Calculated properties

formula, space group, case, theory, result
Hf2Ir2Co2InPb, "P-4m2, No. 115", on the lattice of Hf2Ir2Co2InGa, DFT (r2SCAN), nearest-neighbor distance averaged over all atoms 2.685 Å; average nearest-neighbor distance at the 14-coordinate Pb site 2.914 Å
Ga4PAsBiSb, "Pm, No. 6", -, mBJ, calculated minimum direct energy gap 0.208 eV
ScTiCu4Ga2, "P4/mmm, No. 123", -, DFT (r2SCAN), total magnetic moment per atom 0.13 μB/atom
L12 NbRu3, Pm-3m, -2.4% uniaxial strain along [110], SCAN, DOS within ~0.2 eV of E_F 1.073 states/eV per atom; ⟨v_F⟩ 4.845 10⁵ m/s
SrCaTi2N4, P4mm, -, DFT-PBEsol, lowest optical-branch frequency at the BZ center (negative for an imaginary mode) 110.6 cm⁻¹
BiGaWO6, P312, -, DFT-PBEsol, average volume per atom 12.7 A^3/atom
CuPt2NiAl4, Cmmm, -, DFT-PBEsol, enthalpy of formation -0.71 eV/atom
hexagonal Sb2Te, -, -3% uniaxial strain along [11-20], OFR2, DOS within ~0.2 eV of E_F 0.085 states/eV per atom